Relaxed structures from a DFT study of interstitial F at the Ga core of the Lomer edge dislocation in GaAs (F-43m)

They can include metastable forms and reference structures, such as a clean host or a free molecule. Learned potentials proposed many of the starting structures, and made any amorphous part.

The defect in the dipole's cell (As280FGa280, charge +3), relaxed in r2SCAN:
561
Lattice="19.9079 -20.1493 -2.0116 19.9108 20.1493 1.9971 0 0 16.0337" pbc="T T T"
Ga 8.876 -1.307 -0.057
Ga 12.353 -1.307 -0.056
Ga 19.938 -18.001 -0.008
As 22.035 -16.554 -0.006
As 18.067 -16.506 -0.007
Ga 24.437 -12.277 -0.01
Ga 20.446 -12.249 -0.008
Ga 16.552 -12.146 -0.007
Ga 12.634 -11.983 -0.005
As 26.513 -10.878 -0.011
As 18.535 -10.754 -0.007
As 22.458 -10.812 -0.009
As 10.615 -10.678 -0.006
As 14.642 -10.683 -0.008
Ga 8.606 -6.709 -0.006
Ga 12.623 -6.708 -0.007
Ga 16.53 -6.581 -0.01
Ga 20.393 -6.487 -0.009
Ga 24.393 -6.47 -0.01
Ga 28.473 -6.374 -0.011
Ga 32.577 -6.374 -0.012
As 10.614 -5.415 -0.011
As 6.711 -5.244 -0.022
As 14.52 -5.244 -0.024
As 18.377 -5.047 -0.012
As 22.333 -5.03 -0.009
As 26.364 -4.973 -0.01
As 34.685 -4.974 -0.012
As 30.525 -4.851 -0.011
Ga 5.396 -0.822 -0.013
Ga 15.835 -0.822 -0.017
Ga 1.476 -0.748 -0.002
Ga 19.755 -0.747 -0.009
Ga 23.755 -0.699 -0.009
Ga 37.295 -0.699 -0.014
Ga 27.831 -0.619 -0.01
Ga 33.22 -0.62 -0.012
F 10.615 -0.499 0.031
As 19.536 -19.397 1.998
Ga 18.291 -15.094 1.998
Ga 22.256 -15.132 1.998
As 20.327 -13.668 1.997
As 24.345 -13.73 1.997
As 16.477 -13.517 1.999
Ga 18.545 -9.366 1.998
Ga 22.468 -9.369 1.995
Ga 26.508 -9.388 1.994
Ga 30.525 -9.391 1.993
Ga 10.615 -9.347 2
Ga 14.644 -9.349 1.998
As 8.597 -8.037 1.999
As 12.632 -8.037 1.997
As 16.587 -7.939 1.998
As 20.482 -7.904 1.996
As 24.472 -7.928 1.995
As 28.514 -7.87 1.993
Ga 10.615 -4.141 2.003
Ga 6.753 -3.92 1.995
Ga 14.478 -3.919 1.993
Ga 18.211 -3.651 1.997
Ga 22.158 -3.604 1.996
Ga 26.234 -3.52 1.994
Ga 34.816 -3.521 1.992
Ga 30.526 -3.359 1.993
As 8.79 -2.616 1.971
As 12.439 -2.617 1.971
As 5.077 -2.227 1.996
As 16.154 -2.226 1.993
As 20.075 -2.152 1.998
As 24.074 -2.117 1.996
As 36.975 -2.117 1.991
As 28.231 -2.02 1.994
As 32.82 -2.021 1.992
Ga 8.193 1.96 1.967
Ga 13.038 1.959 1.965
Ga 4.041 2.113 1.998
Ga 17.19 2.113 1.993
Ga 21.202 2.148 1.996
Ga 25.134 2.206 1.996
Ga 35.917 2.207 1.99
Ga 28.794 2.684 1.994
Ga 32.259 2.684 1.993
As 10.615 3.137 1.986
As 6.239 3.492 2.004
As 14.991 3.491 2.001
As 19.104 3.595 1.999
As 23.073 3.642 1.997
As 26.771 3.935 1.995
As 34.281 3.937 1.993
As 30.527 4.281 1.993
Ga 8.603 7.738 1.998
Ga 12.629 7.737 1.997
Ga 16.704 7.871 1.998
Ga 20.696 7.9 1.997
Ga 24.589 8.002 1.994
Ga 28.508 8.165 1.994
As 10.616 9.255 1.999
As 14.627 9.271 1.999
As 18.683 9.336 1.998
As 22.605 9.394 1.995
As 26.499 9.465 1.992
Ga 24.611 13.568 1.991
Ga 16.749 13.678 1.999
Ga 20.748 13.662 1.996
As 18.808 15.119 1.996
As 22.764 15.101 1.991
Ga 19.944 -18 4.003
As 22.041 -16.558 4.001
As 18.07 -16.508 4.001
Ga 24.437 -12.276 4.001
Ga 20.445 -12.248 4.002
Ga 16.552 -12.145 4.004
Ga 12.634 -11.983 4.004
As 26.514 -10.878 3.999
As 18.535 -10.754 4.003
As 22.457 -10.811 4
As 10.615 -10.679 4.005
As 14.642 -10.683 4.005
Ga 8.601 -6.714 4.005
Ga 12.629 -6.714 4.004
Ga 16.531 -6.583 4.006
Ga 20.394 -6.488 4.002
Ga 24.393 -6.471 3.999
Ga 28.473 -6.374 3.998
Ga 32.577 -6.374 3.997
As 10.615 -5.427 4.007
As 6.709 -5.243 4.014
As 14.521 -5.242 4.012
As 18.377 -5.048 4.005
As 22.333 -5.03 4.001
As 26.364 -4.973 3.999
As 34.686 -4.974 3.997
As 30.525 -4.851 3.997
Ga 8.752 -1.443 4.036
Ga 12.478 -1.443 4.036
Ga 1.502 -0.75 4.008
Ga 5.441 -0.848 4.011
Ga 15.789 -0.847 4.008
Ga 19.729 -0.75 4.002
Ga 23.744 -0.7 4
Ga 37.306 -0.699 3.995
Ga 27.827 -0.619 3.999
Ga 33.224 -0.619 3.996
As 7.681 0.635 4.011
As 13.55 0.635 4.009
As 3.636 0.72 4.009
As 17.594 0.72 4.003
As 21.602 0.752 4.001
As 25.631 0.821 4.001
As 35.42 0.822 3.995
As 29.284 1.348 3.998
As 31.768 1.349 3.997
Ga 10.616 4.671 4.003
Ga 6.406 4.936 4.01
Ga 14.825 4.935 4.007
Ga 18.884 5.017 4.004
Ga 22.85 5.054 4.001
Ga 26.679 5.305 3.999
Ga 34.374 5.306 3.997
Ga 30.526 5.577 3.998
As 8.582 6.23 4.005
As 12.649 6.23 4.003
As 16.795 6.419 4.004
As 20.814 6.48 4.002
As 24.664 6.631 4
As 28.516 6.837 3.998
As 32.536 6.838 3.997
Ga 14.634 10.761 4.003
Ga 18.674 10.778 4.002
Ga 22.596 10.782 4
Ga 26.497 10.799 3.998
As 16.67 12.22 4.003
As 20.659 12.244 4.001
As 24.554 12.21 3.998
As 12.628 12.279 4.004
Ga 18.984 16.545 4.003
Ga 22.931 16.498 4
As 21.066 17.997 4.001
As 19.544 -19.399 6.006
Ga 18.291 -15.094 6.006
Ga 22.257 -15.134 6.006
As 20.328 -13.67 6.005
As 24.345 -13.731 6.004
As 16.477 -13.517 6.008
Ga 18.544 -9.366 6.007
Ga 22.467 -9.368 6.004
Ga 26.507 -9.388 6.003
Ga 30.525 -9.39 6.003
Ga 10.615 -9.343 6.008
Ga 14.638 -9.344 6.01
As 8.601 -8.03 6.017
As 12.629 -8.029 6.015
As 16.586 -7.94 6.011
As 20.481 -7.904 6.007
As 24.471 -7.928 6.004
As 28.513 -7.87 6.002
Ga 10.615 -4.102 5.987
Ga 6.783 -3.896 6.025
Ga 14.447 -3.895 6.023
Ga 18.197 -3.642 6.011
Ga 22.151 -3.602 6.005
Ga 26.231 -3.519 6.003
Ga 34.819 -3.52 6.001
Ga 30.526 -3.359 6.002
As 5.094 -2.219 6.028
As 16.136 -2.219 6.024
As 20.065 -2.148 6.009
As 24.068 -2.116 6.005
As 36.981 -2.116 6
As 28.228 -2.02 6.003
As 32.822 -2.021 6.001
Ga 4.052 2.112 6.023
Ga 17.179 2.112 6.017
Ga 21.196 2.149 6.007
Ga 25.132 2.206 6.005
Ga 35.919 2.208 5.999
Ga 28.794 2.684 6.002
Ga 32.26 2.684 6.001
As 10.615 3.144 6.019
As 6.245 3.486 6.013
As 14.986 3.485 6.01
As 19.098 3.591 6.006
As 23.07 3.64 6.005
As 26.77 3.935 6.003
As 34.281 3.937 6.001
As 30.527 4.281 6.002
Ga 8.604 7.737 6.012
Ga 12.629 7.737 6.011
Ga 16.704 7.873 6.009
Ga 20.696 7.9 6.006
Ga 24.589 8.002 6.005
Ga 28.507 8.165 6.003
As 10.616 9.255 6.01
As 14.627 9.271 6.008
As 18.683 9.337 6.007
As 22.606 9.395 6.005
As 26.499 9.465 6.005
Ga 24.61 13.566 6.007
Ga 16.749 13.678 6.008
Ga 20.747 13.661 6.007
As 18.808 15.119 6.007
As 22.764 15.1 6.008
As 8.8 -2.571 6.109
As 12.43 -2.571 6.109
Ga 8.206 1.963 6.069
Ga 13.025 1.963 6.066
Ga 19.943 -18 8.01
As 22.038 -16.558 8.009
As 18.069 -16.508 8.009
Ga 24.436 -12.275 8.007
Ga 20.445 -12.248 8.008
Ga 16.55 -12.144 8.012
Ga 12.632 -11.981 8.012
As 26.513 -10.877 8.007
As 18.535 -10.755 8.011
As 22.456 -10.811 8.007
As 10.615 -10.675 8.015
As 14.64 -10.681 8.015
Ga 8.626 -6.688 8.017
Ga 12.604 -6.687 8.016
Ga 16.52 -6.574 8.014
Ga 20.388 -6.484 8.011
Ga 24.39 -6.469 8.007
Ga 28.472 -6.373 8.006
Ga 32.578 -6.373 8.005
As 10.614 -5.373 8.024
As 6.718 -5.238 8.031
As 14.511 -5.237 8.029
As 18.37 -5.044 8.015
As 22.329 -5.029 8.01
As 26.362 -4.972 8.007
As 34.687 -4.973 8.005
As 30.525 -4.851 8.006
Ga 5.523 -0.813 8.027
Ga 15.707 -0.812 8.024
Ga 1.52 -0.742 8.018
Ga 19.711 -0.742 8.012
Ga 23.739 -0.698 8.009
Ga 37.311 -0.698 8.004
Ga 27.825 -0.619 8.007
Ga 33.226 -0.619 8.005
As 7.727 0.547 8.028
As 13.503 0.547 8.026
As 3.662 0.706 8.019
As 17.569 0.706 8.013
As 21.595 0.75 8.009
As 25.628 0.82 8.009
As 35.423 0.822 8.003
As 29.284 1.348 8.006
As 31.769 1.348 8.005
Ga 10.616 4.675 8.031
Ga 6.404 4.931 8.02
Ga 14.828 4.93 8.017
Ga 18.883 5.015 8.011
Ga 22.85 5.053 8.01
Ga 26.679 5.305 8.007
Ga 34.373 5.306 8.005
Ga 30.526 5.577 8.006
As 8.58 6.23 8.017
As 12.652 6.23 8.016
As 16.794 6.418 8.012
As 20.813 6.479 8.01
As 24.664 6.63 8.009
As 28.516 6.837 8.007
As 32.536 6.838 8.006
Ga 14.634 10.761 8.013
Ga 18.675 10.78 8.011
Ga 22.597 10.783 8.009
Ga 26.503 10.804 8.01
As 16.671 12.22 8.012
As 20.66 12.245 8.011
As 24.555 12.209 8.012
As 12.628 12.279 8.013
Ga 18.991 16.548 8.011
Ga 22.945 16.506 8.014
As 21.077 18.001 8.012
Ga 9.4 -1.174 8.07
Ga 11.83 -1.174 8.07
As 19.541 -19.4 10.013
Ga 18.29 -15.094 10.013
Ga 22.254 -15.132 10.011
As 20.325 -13.668 10.012
As 24.342 -13.727 10.01
As 16.476 -13.517 10.015
Ga 18.542 -9.365 10.014
Ga 22.466 -9.368 10.012
Ga 26.506 -9.386 10.011
Ga 30.525 -9.389 10.01
Ga 10.615 -9.338 10.019
Ga 14.633 -9.337 10.017
As 8.605 -8.02 10.022
As 12.624 -8.02 10.02
As 16.584 -7.938 10.016
As 20.48 -7.904 10.014
As 24.47 -7.927 10.011
As 28.513 -7.869 10.01
Ga 10.615 -4.024 10.023
Ga 6.823 -3.855 10.021
Ga 14.408 -3.854 10.019
Ga 18.186 -3.63 10.015
Ga 22.148 -3.598 10.013
Ga 26.231 -3.518 10.011
Ga 34.82 -3.519 10.009
Ga 30.526 -3.358 10.01
As 8.786 -2.516 10.021
As 12.443 -2.516 10.021
As 5.1 -2.213 10.021
As 16.13 -2.213 10.017
As 20.063 -2.147 10.014
As 24.068 -2.115 10.012
As 36.981 -2.115 10.007
As 28.228 -2.02 10.011
As 32.822 -2.02 10.009
Ga 8.185 1.946 10.027
Ga 13.046 1.946 10.025
Ga 4.047 2.111 10.022
Ga 17.184 2.111 10.017
Ga 21.197 2.149 10.014
Ga 25.132 2.206 10.013
Ga 35.919 2.208 10.007
Ga 28.794 2.684 10.011
Ga 32.26 2.684 10.009
As 10.615 3.125 10.021
As 6.237 3.482 10.02
As 14.994 3.481 10.018
As 19.101 3.591 10.014
As 23.071 3.64 10.013
As 26.771 3.934 10.011
As 34.281 3.936 10.009
As 30.527 4.281 10.01
Ga 8.603 7.738 10.021
Ga 12.63 7.737 10.02
Ga 16.705 7.874 10.015
Ga 20.697 7.9 10.013
Ga 24.591 8.004 10.013
Ga 28.509 8.167 10.011
As 10.616 9.254 10.018
As 14.628 9.272 10.017
As 18.685 9.337 10.015
As 22.606 9.394 10.013
As 26.501 9.467 10.015
Ga 24.621 13.575 10.015
Ga 16.752 13.68 10.016
Ga 20.753 13.665 10.015
As 18.812 15.121 10.015
As 22.771 15.104 10.018
Ga 19.937 -18.001 12.016
As 22.031 -16.554 12.014
As 18.066 -16.507 12.017
Ga 24.436 -12.276 12.015
Ga 20.445 -12.249 12.017
Ga 16.55 -12.144 12.018
Ga 12.633 -11.982 12.02
As 26.512 -10.877 12.014
As 18.535 -10.755 12.018
As 22.457 -10.812 12.016
As 10.615 -10.678 12.02
As 14.64 -10.681 12.018
Ga 8.625 -6.679 12.023
Ga 12.604 -6.678 12.022
Ga 16.519 -6.571 12.016
Ga 20.389 -6.483 12.016
Ga 24.391 -6.469 12.015
Ga 28.473 -6.373 12.014
Ga 32.577 -6.373 12.013
As 10.614 -5.365 12.024
As 6.714 -5.233 12.013
As 14.516 -5.233 12.011
As 18.372 -5.044 12.015
As 22.331 -5.029 12.016
As 26.363 -4.972 12.015
As 34.686 -4.973 12.013
As 30.525 -4.851 12.014
Ga 9.399 -1.187 11.988
Ga 11.831 -1.188 11.988
Ga 5.521 -0.814 12.018
Ga 15.709 -0.814 12.014
Ga 1.518 -0.743 12.024
Ga 19.713 -0.742 12.017
Ga 23.741 -0.698 12.016
Ga 37.309 -0.698 12.011
Ga 27.826 -0.619 12.015
Ga 33.225 -0.619 12.013
As 7.726 0.54 12.016
As 13.503 0.541 12.014
As 3.658 0.704 12.023
As 17.572 0.704 12.017
As 21.597 0.749 12.017
As 25.63 0.82 12.017
As 35.421 0.822 12.011
As 29.284 1.348 12.015
As 31.769 1.349 12.014
Ga 10.616 4.661 12.022
Ga 6.4 4.935 12.019
Ga 14.832 4.934 12.016
Ga 18.886 5.017 12.016
Ga 22.851 5.054 12.017
Ga 26.68 5.305 12.015
Ga 34.373 5.307 12.012
Ga 30.526 5.577 12.014
As 8.581 6.226 12.022
As 12.651 6.226 12.021
As 16.798 6.421 12.018
As 20.816 6.48 12.017
As 24.665 6.631 12.016
As 28.516 6.837 12.015
As 32.535 6.838 12.013
Ga 14.636 10.762 12.02
Ga 18.676 10.78 12.019
Ga 22.599 10.784 12.016
Ga 26.508 10.811 12.017
As 16.672 12.221 12.02
As 20.661 12.245 12.018
As 24.556 12.21 12.017
As 12.628 12.28 12.021
Ga 22.955 16.519 12.018
Ga 18.994 16.551 12.019
As 21.078 18.002 12.017
As 19.515 -19.395 14.022
Ga 18.29 -15.094 14.021
Ga 22.255 -15.134 14.02
As 20.326 -13.669 14.021
As 24.344 -13.731 14.019
As 16.476 -13.517 14.023
Ga 18.544 -9.366 14.022
Ga 22.467 -9.369 14.02
Ga 26.507 -9.387 14.018
Ga 30.525 -9.39 14.017
Ga 10.615 -9.342 14.024
Ga 14.638 -9.342 14.021
As 8.601 -8.029 14.019
As 12.628 -8.028 14.017
As 16.586 -7.939 14.018
As 20.481 -7.904 14.02
As 24.471 -7.928 14.019
As 28.513 -7.87 14.018
Ga 10.615 -4.065 14.049
Ga 6.794 -3.876 14.01
Ga 14.437 -3.876 14.009
Ga 18.199 -3.638 14.017
Ga 22.155 -3.601 14.019
Ga 26.233 -3.519 14.019
Ga 34.817 -3.52 14.017
Ga 30.526 -3.359 14.018
As 8.786 -2.558 13.95
As 12.444 -2.559 13.951
As 5.084 -2.219 14.016
As 16.147 -2.218 14.011
As 20.073 -2.15 14.019
As 24.073 -2.116 14.02
As 36.976 -2.116 14.015
As 28.23 -2.02 14.019
As 32.82 -2.021 14.017
Ga 8.172 1.946 13.993
Ga 13.059 1.946 13.991
Ga 4.036 2.112 14.02
Ga 17.195 2.112 14.015
Ga 21.203 2.148 14.02
Ga 25.135 2.206 14.021
Ga 35.916 2.207 14.015
Ga 28.794 2.684 14.019
Ga 32.259 2.684 14.018
As 10.615 3.119 14.025
As 6.23 3.49 14.02
As 15.001 3.489 14.017
As 19.108 3.595 14.02
As 23.074 3.641 14.021
As 26.772 3.935 14.019
As 34.28 3.937 14.017
As 30.527 4.281 14.018
Ga 8.602 7.738 14.022
Ga 12.631 7.737 14.021
Ga 16.705 7.873 14.022
Ga 20.697 7.9 14.021
Ga 24.591 8.004 14.019
Ga 28.508 8.166 14.019
As 10.616 9.254 14.024
As 14.628 9.272 14.024
As 18.684 9.336 14.023
As 22.606 9.394 14.02
As 26.501 9.467 14.018
Ga 24.623 13.578 14.017
Ga 16.751 13.679 14.024
Ga 20.752 13.666 14.021
As 18.81 15.12 14.021
As 22.769 15.104 14.018
As 7.536 0.624 16.018
As 13.694 0.624 16.015
As 3.584 0.723 16.03
As 17.646 0.723 16.025
As 21.623 0.754 16.025
As 25.639 0.822 16.025
As 35.412 0.823 16.02
As 29.285 1.349 16.023
As 31.768 1.35 16.022
Ga 10.616 4.672 16.012
Ga 6.404 4.933 16.025
Ga 14.828 4.932 16.022
Ga 18.885 5.015 16.025
Ga 22.851 5.054 16.025
Ga 26.679 5.305 16.024
Ga 34.373 5.306 16.021
Ga 30.526 5.577 16.022
As 8.581 6.23 16.027
As 12.651 6.229 16.026
As 16.796 6.418 16.027
As 20.814 6.479 16.026
As 24.665 6.631 16.023
As 28.516 6.837 16.023
As 32.536 6.838 16.021
Ga 14.635 10.762 16.028
Ga 18.675 10.779 16.027
Ga 22.597 10.783 16.024
Ga 26.503 10.806 16.022
As 16.671 12.22 16.028
As 20.66 12.245 16.024
As 24.555 12.21 16.019
As 12.628 12.279 16.029
Ga 18.987 16.548 16.025
Ga 22.942 16.51 16.02
As 21.069 17.999 16.022
